With r²SCAN+rVV10//rev-vdW-DF2, we obtain for the reaction Ru(C6H6)(chd)* + O* → Ru(cyclo[CH2CHCHCHCHCH])(C6H6)* + OH* on Ru(0001) precovered with 7.5 O per nm² (1.59 nm² cell, chd: 1,3-cyclohexadiene) (remark: the same calculation in rev-vdW-DF2 missed its lab check on clean surfaces' barriers) an activation barrier with respect to the separately adsorbed reactants of 1.55 eV.

Calculations on the reaction of adsorbed cyclo[CCH2CH(O)CHCHCH] with adsorbed O to adsorbed cyclo[CCHCH(O)CHCHCH] and OH on Mo(110) with rev-vdW-DF2 (remark: this method missed its lab check) yield an activation barrier with respect to the separately adsorbed reactants of 1.44 eV.

With rev-vdW-DF2, we obtain for the surface reaction Ta(NH2)F3(ads) + H(ads) → Ta(NH2)F2(ads) + HF(ads) on N-terminated ε-TaN(10-11) (remark: this method missed its lab check; freeing the products takes more than this barrier; a reactant or product has no intact minimum) an activation barrier with respect to the separately adsorbed reactants of 2.69 eV.

Calculations on the elementary step TiF2* + H* → TiF* + HF* on N/Ti-terminated TiN(100) with r²SCAN+rVV10//rev-vdW-DF2 (remark: the same calculation in rev-vdW-DF2 missed its lab check; freeing the products takes more than this barrier; a reactant or product has no intact minimum) yield an activation barrier with respect to the separately adsorbed reactants of 2.84 eV.